{"formula": "ZrCoPt₂", "sg": "No. 139", "xc": "r²SCAN", "ΔEf [eV atom⁻¹]": -0.81}
{"formula": "Zr₆Co₃RuSn₆", "sg": "No. 174", "xc": "r²SCAN", "ΔEf [eV atom⁻¹]": -0.42}
{"formula": "Nb₄CoNi₅Al₂", "sg": "No. 38", "xc": "MACE-MPA-0 (machine-learned potential)", "ΔEf [eV atom⁻¹]": -0.36}
{"formula": "BaI₄", "sg": "No. 2", "xc": "r²SCAN+D3(BJ)-ATM", "remark": "doubtful: it includes the strain energy of another functional's geometry", "ΔEf [eV atom⁻¹]": -1.52}
{"formula": "Np₂TaRh₉", "sg": "No. 164", "xc": "r²SCAN", "remark": "doubtful", "ΔEf [eV atom⁻¹]": -0.57}
{"formula": "Zr4CuC2N", "sg": "R-3m", "xc": "SOGGA", "remark": "doubtful: it includes the strain energy of another functional's geometry", "ΔEf [eV atom⁻¹]": -0.96}
{"formula": "SrCaSb₂O₂Se₃", "sg": "No. 8", "xc": "GGA-PBEsol", "ΔEf [eV atom⁻¹]": -1.55}
{"formula": "In₃GaP₂Sb₂", "sg": "No. 156", "xc": "GGA-PBEsol", "ΔEf [eV atom⁻¹]": -0.10}
{"formula": "Au₄Sn₃Sb", "sg": "No. 25", "xc": "GGA-PBEsol", "ΔEf [eV atom⁻¹]": -0.15}
{"formula": "Ti₂Pt₃Cu₃", "sg": "No. 155", "xc": "PET-OMat-S (machine-learned potential)", "ΔEf [eV atom⁻¹]": -0.56}
{"formula": "MgZn₃Cd₂S₄Se₂", "sg": "No. 1", "xc": "r²SCAN", "ΔEf [eV atom⁻¹]": -0.99}
{"formula": "MgCdTe₂", "sg": "No. 8", "xc": "SOGGA", "ΔEf [eV atom⁻¹]": -0.53}
{"formula": "BaNiAuP", "sg": "No. 129", "xc": "optB86b-vdW", "remark": "doubtful: it includes the strain energy of another functional's geometry", "ΔEf [eV atom⁻¹]": -0.75}
{"formula": "FeCoHfSi2", "sg": "I-4m2", "xc": "GGA-PBEsol", "ΔEf [eV atom⁻¹]": -0.78}
{"formula": "HfSTe", "sg": "No. 10", "xc": "BEEF-vdW", "ΔEf [eV atom⁻¹]": -1.20}
{"formula": "V3Cr5", "sg": "Im-3m", "xc": "mBEEF", "remark": "doubtful: it includes the strain energy of another functional's geometry", "ΔEf [eV atom⁻¹]": 0.09}